At the PBEsol ΔSCF on r2SCAN+rVV10 geometries level, a surface Hf atom (bonded to 6 O, and to Cl of the adsorbate; 1.8 Å below the adsorbate-free surface's top heavy atom; one of 2 alike) beside intact adsorbed Si(nPr)Cl3 on hydroxylated (1̄11) surface of monoclinic HfO₂ with 2.3 terminal and 2.3 bridging OH groups per nm² (surface concentration Γ = 0.76 nm⁻²) (remark: its lab check passed, but had no case like this; at best metastable, as a reacted form is lower; less sure for a transition metal in a compound) shows a core-level Hf 4f7/2 binding-energy shift (relative to the substrate's own line) of 0.04 eV. At the r2SCAN ΔSCF on r2SCAN+rVV10 geometries level, a Hf atom (in C6H20Hf2N3O3; bonded to 2 O and 3 N) of the adsorbed product of the step Hf-O-H* + Hf(NMe2)4 → Hf-O-Hf(NMe2)3* + HNMe2 (earlier: HfCl4 binds at O-H and loses Cl as HCl, then H2O replaces the grafted group's Cl with OH, releasing HCl (three times)) on (101) face of alpha-cristobalite SiO₂ carrying 4.9 hydroxyls per square nanometre as single silanols (surface concentration Γ = 0.61 nm⁻²) (remark: not checked against measurements; the product may have lower forms; less sure for a transition metal in a compound) shows a core-level Hf 4f7/2 binding-energy shift (relative to Hf bonded to 4 N in gaseous Hf(NMe2)4) of 0.54 eV, an initial-state part of the Hf 4f7/2 shift (relative to Hf bonded to 4 N in gaseous Hf(NMe2)4) of 1.02 eV and a final-state (screening) part of the Hf 4f7/2 shift (relative to Hf bonded to 4 N in gaseous Hf(NMe2)4) of -0.48 eV.